Relaxed structures from a DFT study of Sn on Ge's site in free-standing monolayer GeS (puckered)

They can include metastable forms and reference structures, such as a clean host or a free molecule. Learned potentials proposed many of the starting structures, and made any amorphous part.

A slab (Ge49S50Sn, charge -2), relaxed in HSE06:
100
Lattice="17.7165 0 0 0 23.2662 0 0 0 19" pbc="T T F"
Ge 0.487 4.712 7.816
Ge 3.058 4.711 7.816
Ge 7.004 4.134 8.117
Ge 14.257 4.133 8.116
Ge 10.63 9.244 8.141
Ge 7.116 9.306 8.129
Ge 14.144 9.306 8.129
Ge 10.63 4.293 8.238
Ge 3.572 9.442 8.152
Ge 17.688 9.442 8.152
S 1.772 2.698 8.344
S 5.308 7.761 8.324
S 15.953 7.761 8.323
S 8.853 7.652 8.381
S 12.407 7.652 8.381
S 1.772 7.899 8.404
Ge 3.547 14.022 8.401
Ge 7.099 14.03 8.41
Ge 10.63 14.027 8.418
Ge 14.161 14.03 8.41
Ge 17.713 14.022 8.4
Ge 3.566 23.227 8.52
Ge 17.694 23.227 8.519
S 5.441 2.502 8.614
S 15.819 2.501 8.612
S 1.772 12.402 8.607
S 5.327 12.413 8.608
S 8.865 12.406 8.619
S 12.395 12.406 8.618
S 15.933 12.413 8.607
Ge 0.002 18.632 8.564
Ge 3.541 18.632 8.564
Ge 7.08 18.613 8.582
Ge 10.63 18.606 8.606
Ge 14.18 18.613 8.581
Ge 10.63 22.994 8.555
Ge 7.13 23.159 8.581
Ge 14.131 23.159 8.58
S 8.902 2.733 8.702
S 12.358 2.733 8.701
S 1.772 17.004 8.814
S 5.3 16.991 8.817
S 8.846 16.976 8.811
S 12.414 16.976 8.81
S 15.96 16.991 8.816
S 1.772 21.591 8.828
S 5.342 21.552 8.83
S 15.919 21.552 8.829
S 8.874 21.413 8.906
S 12.386 21.413 8.905
S 0.106 5.412 10.106
S 3.439 5.411 10.106
S 7.025 5.26 10.282
S 14.236 5.26 10.281
S 10.63 5.295 10.421
S 10.63 9.928 10.453
S 3.567 10.02 10.488
S 7.093 9.96 10.454
S 14.167 9.96 10.454
S 17.694 10.02 10.487
Ge 8.792 6.838 10.648
Ge 12.469 6.838 10.647
Ge 5.272 6.865 10.562
Ge 15.988 6.865 10.561
Ge 1.772 6.995 10.666
S 0.006 14.61 10.722
S 3.538 14.61 10.723
S 7.08 14.618 10.732
S 10.63 14.628 10.739
S 14.18 14.618 10.731
S 10.63 0.52 10.83
S 3.606 0.608 10.802
S 17.655 0.608 10.801
Ge 8.871 11.518 10.849
Ge 12.39 11.518 10.849
S 7.179 0.476 10.891
S 14.081 0.476 10.89
Ge 5.431 2.196 10.899
Ge 15.83 2.196 10.897
Sn 1.772 2.495 10.88
Ge 1.772 11.585 10.861
Ge 5.355 11.576 10.857
Ge 15.906 11.576 10.856
S 10.63 19.117 10.928
S 7.061 19.215 10.89
S 14.199 19.215 10.889
S 0.007 19.294 10.851
S 3.537 19.294 10.851
Ge 8.887 2.149 11.031
Ge 12.374 2.149 11.03
Ge 1.772 16.217 11.067
Ge 5.309 16.218 11.072
Ge 8.854 16.23 11.073
Ge 12.407 16.23 11.073
Ge 15.951 16.218 11.071
Ge 1.772 20.947 11.099
Ge 5.324 20.906 11.114
Ge 15.936 20.906 11.112
Ge 8.875 20.786 11.184
Ge 12.386 20.787 11.183

A slab (Ge49S50Sn, charge -1, net moment 1 μB), relaxed in HSE06:
100
Lattice="17.7165 0 0 0 23.2662 0 0 0 19" pbc="T T F"
Ge -0.001 13.916 8.047
Ge 3.545 13.919 8.046
Ge 7.09 13.92 8.044
Ge 10.635 13.921 8.049
Ge 14.17 13.918 8.049
Ge 10.643 18.524 7.995
Ge 14.174 18.53 8.002
Ge 3.549 18.594 8.041
Ge 7.107 18.557 8.003
Ge 17.714 18.567 8.022
Ge 10.637 23.151 8.033
Ge 14.175 23.159 8.038
Ge 3.554 4.633 8.136
Ge 10.626 9.239 8.118
Ge 3.548 9.285 8.099
Ge 7.107 9.27 8.11
Ge 14.156 9.251 8.117
Ge 17.686 9.283 8.102
Ge 7.126 23.18 8.077
Ge 17.697 23.206 8.117
Ge 7.046 4.551 8.201
Ge 10.599 4.566 8.162
Ge 14.187 4.566 8.162
Ge 17.704 4.61 8.166
Ge 3.562 23.196 8.175
S 8.867 16.912 8.283
S 12.411 16.898 8.289
S 15.955 16.926 8.298
S 1.78 16.963 8.317
S 5.314 16.96 8.306
S 5.341 21.548 8.286
S 8.891 21.516 8.272
S 12.409 21.541 8.299
S 15.931 21.535 8.29
S 1.767 21.575 8.326
S 12.394 2.978 8.436
S 8.852 7.644 8.445
S 12.395 7.641 8.446
S 1.758 7.697 8.404
S 5.323 7.689 8.425
S 15.935 7.663 8.439
S 1.773 12.31 8.359
S 5.315 12.312 8.359
S 8.859 12.313 8.36
S 12.402 12.306 8.361
S 15.945 12.309 8.36
S 8.828 2.966 8.473
S 15.963 2.979 8.477
S 1.792 3.075 8.508
S 5.248 2.994 8.558
S 10.635 0.561 10.336
S 14.159 0.569 10.339
S 0.007 14.65 10.327
S 10.632 14.644 10.33
S 14.18 14.641 10.332
S 3.547 14.656 10.325
S 7.085 14.655 10.323
S 7.109 19.241 10.281
S 10.641 19.215 10.281
S 14.175 19.221 10.287
S 3.554 19.281 10.328
S 17.71 19.257 10.305
S 7.101 0.515 10.36
S 17.687 0.526 10.404
S 10.619 5.31 10.447
S 14.171 5.321 10.447
S 3.534 5.429 10.426
S 3.542 10.02 10.386
S 7.09 10.025 10.391
S 10.627 10.015 10.392
S 14.168 10.017 10.394
S 17.712 10.022 10.387
S 3.611 0.35 10.506
S 7.065 5.346 10.474
S 0.003 5.378 10.452
Ge 1.776 16.273 10.606
Ge 5.318 16.278 10.598
Ge 8.862 16.27 10.587
Ge 12.406 16.258 10.594
Ge 15.95 16.264 10.598
Ge 12.405 20.819 10.589
Ge 1.772 20.899 10.612
Ge 5.34 20.911 10.588
Ge 8.867 20.857 10.57
Ge 15.941 20.87 10.585
Ge 8.804 2.098 10.729
Ge 15.982 2.118 10.739
Ge 12.394 2.152 10.694
Ge 8.854 6.925 10.744
Ge 12.392 6.911 10.738
Ge 1.76 7.024 10.707
Ge 5.321 7.002 10.729
Ge 15.926 6.951 10.739
Ge 1.77 11.631 10.659
Ge 5.315 11.633 10.659
Ge 8.861 11.633 10.661
Ge 12.397 11.627 10.662
Ge 15.939 11.631 10.661
Ge 5.098 2.228 10.832
Sn 1.993 2.4 11.005

A slab (Ge49S50Sn), relaxed in HSE06:
100
Lattice="17.7165 0 0 0 23.2662 0 0 0 19" pbc="T T F"
Ge 0.001 13.886 8.039
Ge 3.54 13.886 8.039
Ge 7.081 13.885 8.031
Ge 10.629 13.886 8.026
Ge 14.176 13.885 8.03
Ge 10.629 18.532 8.043
Ge 3.557 4.58 8.121
Ge 7.077 4.571 8.12
Ge 10.629 4.587 8.104
Ge 14.18 4.571 8.119
Ge 17.701 4.58 8.12
Ge 3.545 9.228 8.067
Ge 7.087 9.232 8.063
Ge 10.629 9.231 8.058
Ge 14.171 9.231 8.063
Ge 17.713 9.228 8.067
Ge 7.084 18.542 8.055
Ge 14.174 18.542 8.054
Ge 0.003 18.56 8.079
Ge 3.539 18.56 8.08
Ge 7.092 23.186 8.102
Ge 10.629 23.183 8.089
Ge 14.165 23.185 8.101
Ge 3.553 23.225 8.194
Ge 17.706 23.225 8.193
S 1.771 12.277 8.347
S 5.311 12.278 8.342
S 8.855 12.28 8.335
S 12.403 12.28 8.335
S 15.947 12.278 8.342
S 8.854 16.926 8.335
S 12.403 16.926 8.334
S 8.861 2.979 8.419
S 12.397 2.979 8.419
S 1.771 7.622 8.385
S 5.317 7.628 8.391
S 8.858 7.628 8.381
S 12.4 7.628 8.381
S 15.941 7.627 8.391
S 1.771 16.947 8.364
S 5.306 16.942 8.353
S 15.952 16.942 8.351
S 5.317 21.587 8.411
S 8.861 21.574 8.384
S 12.396 21.573 8.383
S 15.941 21.587 8.41
S 1.771 3.011 8.466
S 5.317 2.962 8.46
S 15.941 2.962 8.459
S 1.771 21.621 8.464
S 7.088 9.972 10.349
S 10.629 9.974 10.344
S 14.17 9.972 10.349
S -0.001 14.604 10.332
S 3.542 14.604 10.333
S 7.084 14.603 10.324
S 10.629 14.602 10.32
S 14.174 14.603 10.323
S 10.629 19.224 10.345
S 7.129 0.624 10.404
S 10.629 0.629 10.387
S 14.129 0.624 10.402
S 3.55 5.336 10.406
S 7.092 5.324 10.405
S 10.629 5.321 10.393
S 14.166 5.324 10.404
S 17.708 5.336 10.405
S -0.001 9.967 10.353
S 3.542 9.967 10.353
S 3.547 19.248 10.385
S 7.094 19.229 10.356
S 14.164 19.229 10.355
S 17.711 19.248 10.384
S 3.633 0.592 10.508
S 17.625 0.592 10.507
Ge 1.77 11.576 10.646
Ge 5.314 11.578 10.642
Ge 8.859 11.583 10.636
Ge 12.399 11.583 10.636
Ge 15.943 11.578 10.641
Ge 5.314 16.209 10.642
Ge 8.858 16.208 10.628
Ge 12.4 16.208 10.628
Ge 15.943 16.209 10.641
Ge 8.878 2.241 10.706
Ge 12.381 2.241 10.706
Ge 15.881 2.22 10.749
Ge 1.77 6.945 10.687
Ge 5.331 6.941 10.695
Ge 8.863 6.933 10.684
Ge 12.395 6.933 10.683
Ge 15.927 6.941 10.694
Ge 1.771 16.208 10.65
Ge 1.77 20.843 10.731
Ge 5.331 20.842 10.695
Ge 8.864 20.831 10.672
Ge 12.394 20.831 10.671
Ge 15.927 20.843 10.694
Ge 5.376 2.221 10.751
Sn 1.77 2.346 10.974

A slab (Ge49S50Sn, charge -2), relaxed in HSE06:
100
Lattice="17.7165 0 0 0 23.2662 0 0 0 19" pbc="T T F"
Ge 0.486 4.741 7.852
Ge 3.056 4.743 7.853
Ge 7.006 4.175 8.161
Ge 14.253 4.173 8.16
Ge 7.119 9.316 8.168
Ge 10.63 9.253 8.182
Ge 14.142 9.315 8.168
Ge 3.573 9.452 8.187
Ge 17.688 9.452 8.186
Ge 10.63 4.329 8.283
S 1.772 2.72 8.359
S 8.853 7.663 8.436
S 12.407 7.663 8.435
S 5.31 7.774 8.371
S 15.952 7.773 8.37
S 1.773 7.912 8.448
Ge 3.548 14.026 8.383
Ge 7.1 14.034 8.395
Ge 10.63 14.032 8.405
Ge 14.16 14.034 8.395
Ge 17.713 14.026 8.383
Ge 0.002 18.648 8.517
Ge 3.542 18.648 8.518
Ge 7.081 18.629 8.538
Ge 14.18 18.629 8.538
Ge 10.63 23.027 8.542
Ge 3.568 23.261 8.507
Ge 17.693 23.261 8.506
S 5.439 2.541 8.639
S 15.82 2.54 8.637
S 1.772 12.409 8.608
S 5.328 12.42 8.611
S 8.865 12.412 8.624
S 12.395 12.412 8.624
S 15.933 12.419 8.611
Ge 10.63 18.62 8.56
Ge 7.13 23.186 8.569
Ge 14.13 23.185 8.568
S 8.902 2.764 8.73
S 12.357 2.763 8.731
S 1.772 17.02 8.769
S 5.3 17.007 8.772
S 8.846 16.992 8.768
S 12.414 16.992 8.768
S 15.96 17.007 8.772
S 1.772 21.622 8.792
S 5.342 21.578 8.8
S 15.919 21.578 8.8
S 8.874 21.441 8.873
S 12.386 21.44 8.872
S 0.106 5.425 10.148
S 3.44 5.425 10.148
S 7.026 5.278 10.339
S 14.235 5.276 10.337
S 10.63 5.31 10.477
S 3.566 10.048 10.518
S 7.093 9.988 10.488
S 10.63 9.957 10.488
S 14.168 9.988 10.488
S 17.694 10.047 10.517
Ge 5.27 6.882 10.61
Ge 15.991 6.88 10.609
Ge 8.793 6.856 10.704
Ge 12.468 6.855 10.704
Ge 1.773 7.007 10.71
S 0.006 14.641 10.697
S 3.538 14.641 10.697
S 7.08 14.648 10.709
S 14.18 14.648 10.709
S 10.63 14.658 10.718
S 10.63 0.523 10.827
S 3.605 0.614 10.798
S 17.655 0.615 10.797
S 7.061 19.229 10.846
S 14.199 19.229 10.845
S 0.008 19.309 10.804
S 3.536 19.309 10.805
S 7.178 0.478 10.885
S 14.082 0.478 10.884
Ge 5.431 2.2 10.918
Ge 15.829 2.2 10.916
Sn 1.772 2.502 10.892
Ge 1.772 11.617 10.873
Ge 5.354 11.609 10.87
Ge 8.87 11.552 10.865
Ge 12.391 11.551 10.865
Ge 15.907 11.608 10.87
S 10.63 19.135 10.882
Ge 8.885 2.149 11.049
Ge 1.772 16.251 11.029
Ge 5.309 16.251 11.034
Ge 8.853 16.263 11.037
Ge 12.407 16.263 11.037
Ge 15.952 16.251 11.034
Ge 12.374 2.148 11.05
Ge 8.873 20.801 11.148
Ge 12.387 20.8 11.147
Ge 5.323 20.919 11.078
Ge 15.937 20.919 11.078
Ge 1.772 20.963 11.06

A slab (Ge49S50Sn, charge -2), relaxed in HSE06:
100
Lattice="17.7165 0 0 0 23.2662 0 0 0 19" pbc="T T F"
Ge 10.625 13.925 7.847
Ge 14.176 13.915 7.843
Ge 10.66 18.497 7.763
Ge 14.182 18.49 7.762
Ge 0.014 18.585 7.841
Ge 0.007 13.903 7.853
Ge 3.548 13.914 7.869
Ge 7.082 13.918 7.859
Ge 7.101 18.611 7.852
Ge 3.55 18.654 7.912
Ge 10.657 23.1 7.923
Ge 14.178 23.114 7.925
Ge 7.111 9.239 8.05
Ge 14.137 9.207 8.044
Ge 3.544 9.26 8.036
Ge 17.669 9.263 8.032
S 12.425 16.827 8.007
S 8.844 16.918 8.045
Ge 10.617 9.192 8.052
S 15.986 16.905 8.052
S 1.796 16.978 8.118
S 5.31 16.998 8.122
S 8.936 21.431 8.065
S 12.424 21.483 8.12
S 15.915 21.466 8.087
Ge 7.16 23.149 8.093
Ge 17.679 23.192 8.073
Ge 14.199 4.526 8.238
Ge 3.536 4.622 8.223
S 1.781 12.299 8.193
S 5.313 12.304 8.198
S 8.85 12.313 8.185
S 12.396 12.314 8.172
S 15.95 12.299 8.176
S 5.308 21.579 8.234
Ge 3.563 0.039 8.328
Ge 10.529 4.489 8.27
Ge 0.009 4.574 8.283
S 1.798 21.611 8.261
Ge 7.013 4.487 8.354
S 12.381 7.607 8.44
S 1.742 7.698 8.39
S 5.324 7.682 8.421
S 15.921 7.65 8.426
S 12.38 2.962 8.499
S 8.846 7.624 8.451
S 15.977 2.959 8.583
S 8.775 2.9 8.666
S 1.814 3.089 8.725
S 5.191 3.024 8.814
S 10.667 19.106 10.042
S 14.184 19.119 10.046
S 0.015 14.656 10.116
S 3.551 14.676 10.132
S 7.084 14.679 10.119
S 10.626 14.67 10.11
S 14.189 14.652 10.108
S 7.127 19.239 10.132
S 17.703 19.224 10.125
S 14.153 0.444 10.249
S 3.546 19.263 10.203
S 10.683 0.411 10.255
S 3.539 10.074 10.292
S 7.092 10.083 10.296
S 10.626 10.078 10.282
S 14.156 10.079 10.279
S 17.7 10.082 10.286
Ge 8.862 16.308 10.349
Ge 12.413 16.29 10.324
S 7.229 0.146 10.384
S 17.629 0.313 10.35
Ge 1.775 16.293 10.397
Ge 5.321 16.307 10.399
Ge 15.957 16.28 10.356
Ge 12.413 20.695 10.392
Ge 15.924 20.83 10.381
Ge 8.903 20.855 10.378
S 10.605 5.325 10.527
S 14.162 5.34 10.505
S 17.704 5.448 10.536
S 3.514 5.542 10.485
Ge 1.765 11.691 10.509
Ge 5.314 11.693 10.514
Ge 8.862 11.702 10.502
Ge 12.391 11.7 10.489
Ge 15.928 11.699 10.494
Ge 1.758 20.883 10.517
Ge 5.341 20.914 10.513
S 7.055 5.414 10.583
S 3.614 0.254 10.667
Ge 12.403 1.988 10.695
Ge 15.898 6.998 10.749
Ge 1.732 7.115 10.722
Ge 8.777 1.808 10.848
Ge 16.012 1.916 10.788
Ge 12.38 6.925 10.752
Ge 8.859 6.968 10.775
Ge 5.32 7.088 10.753
Ge 4.908 2.323 11.098
Sn 2.145 2.454 11.238

A slab (Ge49S50Sn, charge -1, net moment 1 μB), relaxed in r2SCAN+rVV10:
100
Lattice="17.6653 0 0 0 23.0312 0 0 0 19" pbc="T T F"
Ge 3.549 4.548 8.096
Ge 7.07 4.533 8.096
Ge 14.134 4.538 8.101
Ge 17.638 4.541 8.083
Ge 10.594 4.552 8.087
Ge 3.539 9.16 8.075
Ge 7.087 9.162 8.069
Ge 10.596 9.161 8.073
Ge 14.122 9.163 8.078
Ge 17.648 9.154 8.069
Ge 3.534 13.764 8.072
Ge 7.081 13.764 8.06
Ge 10.597 13.772 8.064
Ge 14.127 13.768 8.068
Ge 17.653 13.759 8.064
Ge 3.534 18.381 8.098
Ge 7.085 18.358 8.062
Ge 10.596 18.356 8.061
Ge 14.124 18.365 8.072
Ge 17.654 18.373 8.086
Ge 7.088 22.95 8.077
Ge 10.594 22.957 8.076
Ge 14.12 22.957 8.087
Ge 3.543 22.99 8.179
Ge 17.643 22.981 8.153
S 8.833 16.721 8.342
S 5.298 2.929 8.425
S 8.834 2.921 8.377
S 12.36 2.933 8.387
S 15.895 2.914 8.41
S 1.765 2.978 8.42
S 8.833 7.532 8.365
S 12.363 7.544 8.377
S 15.892 7.541 8.374
S 1.765 7.554 8.368
S 5.306 7.559 8.378
S 8.833 12.139 8.35
S 12.365 12.15 8.361
S 15.898 12.142 8.357
S 1.765 12.156 8.364
S 5.299 12.158 8.363
S 12.365 16.736 8.353
S 15.901 16.747 8.359
S 1.765 16.769 8.376
S 5.295 16.763 8.367
S 8.839 21.321 8.357
S 12.359 21.336 8.367
S 15.889 21.336 8.377
S 1.765 21.382 8.429
S 5.307 21.353 8.386
S 7.094 0.616 10.378
S 10.595 0.618 10.375
S 14.099 0.606 10.388
S 3.537 5.245 10.395
S 10.595 5.248 10.382
S 14.131 5.245 10.394
S 7.062 5.256 10.389
S 17.663 5.267 10.38
S 3.531 9.834 10.377
S 0.003 9.852 10.369
S 7.063 9.86 10.367
S 10.596 9.857 10.368
S 14.132 9.852 10.374
S 3.531 14.436 10.374
S 10.597 14.45 10.363
S 14.136 14.447 10.366
S 0.003 14.453 10.364
S 7.06 14.455 10.359
S 3.536 19.038 10.404
S 7.07 19.037 10.361
S 10.597 19.032 10.361
S 14.126 19.032 10.371
S 17.663 19.055 10.389
S 3.611 0.537 10.496
S 17.593 0.58 10.463
Ge 8.824 16.062 10.647
Ge 5.317 2.213 10.724
Ge 8.833 2.231 10.674
Ge 12.355 2.22 10.682
Ge 15.868 2.213 10.711
Ge 12.365 6.849 10.679
Ge 1.781 6.889 10.669
Ge 5.293 6.88 10.682
Ge 8.825 6.861 10.669
Ge 15.895 6.873 10.678
Ge 1.777 11.468 10.663
Ge 5.282 11.468 10.663
Ge 8.825 11.47 10.653
Ge 12.367 11.459 10.663
Ge 15.906 11.466 10.658
Ge 1.775 16.068 10.669
Ge 5.284 16.067 10.664
Ge 12.369 16.053 10.657
Ge 15.906 16.065 10.658
Ge 8.828 20.644 10.658
Ge 12.364 20.636 10.667
Ge 1.776 20.67 10.712
Ge 5.299 20.664 10.684
Ge 15.892 20.661 10.676
Sn 1.791 2.369 10.94

A slab (Ge49S50Sn, charge -1, net moment 1 μB), relaxed in rev-vdW-DF2:
100
Lattice="18.3517 0 0 0 21.881 0 0 0 19" pbc="T T F"
Ge 0.002 13.119 8.041
Ge 3.665 13.119 8.041
Ge 7.333 13.118 8.033
Ge 11.009 13.119 8.029
Ge 14.687 13.119 8.034
Ge 7.338 17.493 8.032
Ge 11.009 17.477 8.02
Ge 14.682 17.493 8.034
Ge 3.68 0.021 8.143
Ge 18.339 0.021 8.14
Ge 3.673 4.355 8.089
Ge 7.335 4.366 8.09
Ge 11.011 4.379 8.08
Ge 14.685 4.366 8.093
Ge 18.347 4.357 8.089
Ge 3.671 8.74 8.062
Ge 7.338 8.746 8.058
Ge 11.01 8.748 8.056
Ge 14.681 8.746 8.06
Ge 18.35 8.74 8.062
Ge 0.002 17.518 8.061
Ge 3.666 17.518 8.062
Ge 7.348 21.863 8.063
Ge 11.011 21.865 8.057
Ge 14.672 21.864 8.066
S 9.179 2.743 8.337
S 12.842 2.744 8.339
S 1.834 7.105 8.324
S 5.507 7.112 8.331
S 9.175 7.116 8.32
S 12.845 7.116 8.322
S 16.513 7.113 8.331
S 1.834 11.484 8.303
S 5.498 11.485 8.297
S 9.17 11.487 8.289
S 12.849 11.488 8.29
S 16.522 11.484 8.297
S 9.172 15.847 8.271
S 12.848 15.848 8.272
S 1.834 15.881 8.306
S 5.494 15.873 8.292
S 16.525 15.871 8.291
S 5.514 20.238 8.322
S 9.182 20.228 8.303
S 12.838 20.228 8.306
S 16.505 20.237 8.323
S 5.511 2.725 8.371
S 16.509 2.726 8.371
S 1.833 2.752 8.401
S 1.834 20.274 8.369
S 7.38 0.524 10.435
S 11.01 0.533 10.425
S 14.64 0.523 10.437
S 3.678 4.948 10.448
S 7.348 4.944 10.449
S 11.01 4.941 10.442
S 18.342 4.95 10.448
S 0.001 9.307 10.423
S 3.668 9.307 10.423
S 7.339 9.315 10.419
S 11.009 9.32 10.416
S 14.68 9.316 10.422
S 0.001 13.679 10.404
S 3.667 13.679 10.404
S 7.334 13.677 10.394
S 11.009 13.672 10.391
S 14.685 13.676 10.396
S 7.351 18.025 10.397
S 11.009 18.014 10.388
S 14.668 18.022 10.399
S 3.673 18.053 10.431
S 18.347 18.053 10.43
S 3.762 0.491 10.522
S 18.259 0.491 10.518
S 14.672 4.944 10.452
Ge 9.174 15.308 10.639
Ge 12.845 15.308 10.64
Ge 5.564 2.146 10.733
Ge 16.458 2.146 10.733
Ge 9.192 2.17 10.695
Ge 12.828 2.17 10.697
Ge 1.835 6.584 10.691
Ge 5.52 6.58 10.701
Ge 9.18 6.578 10.688
Ge 12.839 6.578 10.69
Ge 16.5 6.581 10.701
Ge 1.835 10.942 10.67
Ge 5.502 10.945 10.665
Ge 16.518 10.945 10.665
Ge 9.174 10.954 10.657
Ge 12.845 10.954 10.659
Ge 1.834 15.312 10.665
Ge 5.503 15.312 10.655
Ge 16.517 15.312 10.655
Ge 12.836 19.649 10.665
Ge 1.834 19.681 10.714
Ge 5.523 19.673 10.684
Ge 9.183 19.65 10.663
Ge 16.495 19.67 10.684
Sn 1.834 2.26 10.98
